At the strained cells' levels (r2SCAN, without spin-orbit coupling) level, BPN2 in Pmn2_1 (temperature: 300, bands: hse06, carriers: holes, doping: 19) shows a valence-band deformation potential of 3.2 eV. According to r2SCAN+rVV10, Li3Au in Fm-3m has a computed energy gap of 0.0 eV. According to r2SCAN, CuSiPS in Pmn2_1 has an average volume per atom of 18 Å^3/atom. At the HSE06 level, Zn3O2S in Cmc2_1 shows a formation energy per atom of -1.3 eV atom⁻¹.